a-SiO2 with 2.1 OSi(CH3)3 and 2.1 OH per nm², recoil ejection of OH from the surface, kick along the outward normal to the group OH as a whole, which has 1 O-Si bond to the surface and whose O lies 4.09 Å below the highest atom, 1.45 nm² cell at 0 K, one trajectory after a recoil of 8.33 eV by r²SCAN molecular dynamics (remark: may be off, as the trajectory didn't conserve energy well; a learned potential made the glass) → force on the OH group directed back towards the surface at 5.64 fs 3.51 eV/Å, force on the OH group directed back towards the surface at 11.57 fs 4.00 eV/Å, force on the OH group directed back towards the surface at 19 fs 3.60 eV/Å, force on the OH group directed back towards the surface at 27.68 fs 2.98 eV/Å, force on the OH group directed back towards the surface at 42.63 fs 1.55 eV/Å, force on the OH group directed back towards the surface at 68.13 fs 0.76 eV/Å